[RPBE] metallic rhodium (Rh) [Fm-3m], under hydrostatic tension: hydrostatic tensile stress at a mean linear strain of 0.8% = 5.35 GPa, hydrostatic tensile stress at a mean linear strain of 2% = 12.1 GPa, hydrostatic tensile stress at a mean linear strain of 4% = 20.6 GPa, hydrostatic tensile stress at a mean linear strain of 6% = 26.2 GPa, hydrostatic tensile stress at a mean linear strain of 8% = 29.7 GPa
[r2SCAN meta-GGA] titanium mononitride (TiN) [Fm-3m], under hydrostatic tension (remark: run without spin, though a magnetic state lies lower at the highest stress; past the first instability in r2SCAN): hydrostatic tensile stress at a mean linear strain of 18% = 50.5 GPa, hydrostatic tensile stress at a mean linear strain of 20% = 49.8 GPa, hydrostatic tensile stress at a mean linear strain of 22% = 48.7 GPa
[RPBE] hafnium dioxide (HfO2) [P21/c], baddeleyite form with β = 100° and a < b < c, loaded in equitriaxial (hydrostatic) tension: hydrostatic tensile stress at a mean linear strain of 0.8% = 4.22 GPa, hydrostatic tensile stress at a mean linear strain of 1.4% = 6.70 GPa, hydrostatic tensile stress at a mean linear strain of 1.7% = 7.49 GPa, hydrostatic tensile stress at a mean linear strain of 2% = 7.26 GPa
[r2SCAN meta-GGA] carborundum (SiC) [P63mc], 4H, under hydrostatic tensile stress: hydrostatic tensile stress at a mean linear strain of 0.8% = 5.17 GPa, hydrostatic tensile stress at a mean linear strain of 2% = 12.0 GPa, hydrostatic tensile stress at a mean linear strain of 4% = 21.2 GPa, hydrostatic tensile stress at a mean linear strain of 6% = 28.1 GPa, hydrostatic tensile stress at a mean linear strain of 8% = 33.1 GPa, hydrostatic tensile stress at a mean linear strain of 10% = 36.5 GPa